PBE+D3(BJ) predicts that B4N3P (space group P-6m2) (remark: without LO-TO splitting) has a highest optical phonon frequency at Γ of 1659 cm-1.